Computed values

When gaseous RuS⁺ (sextet, cation of: ruthenium monosulfide) is calculated with B2GP-PLYP-D3(BJ)//ωB97X-D3(BJ) (remark: the doublet is spin-contaminated, so the true gap may differ much; a ground state's spin is unsure), the spin-state splitting E_doublet − E_sextet (electronic energies) is 0.70 eV.

We ran PBE0-D3(BJ)//ωB97X-D3(BJ) on gaseous CoS2 (name: cobalt disulfide) (remark: the doublet is spin-contaminated, so the true gap may differ much; a ground state's spin is unsure) and found that its spin-state splitting E_doublet − E_sextet (electronic energies) is 0.13 eV.

We ran B2GP-PLYP-D3(BJ)//ωB97X-D3(BJ) on gaseous MoMe(CO) (name: carbonyl(methyl)molybdenum) (remark: the doublet is spin-contaminated, so the true gap may differ much) and found that its spin-state splitting E_doublet − E_sextet (electronic energies) is 0.40 eV.

When gaseous Mo(CO)(PF3)⁺ (sextet, cation of: carbonyl(trifluorophosphine)molybdenum) is calculated with PBE0-D3(BJ)//ωB97X-D3(BJ) (remark: the doublet is spin-contaminated, so the true gap may differ much; a ground state's spin is unsure), the spin-state splitting E_doublet − E_sextet (electronic energies) is 0.58 eV.